Computed values

Task: estimate the r2SCAN+rVV10 result for the Hg2ZnTeSe2(110) surface in #36.
Answer: surface energy 0.31 J/m2

Q: What does r2SCAN+rVV10 give for the (110) surface of chalcopyrite CuGaSe2 in I-42d?
A: The surface energy is 0.56 J/m2.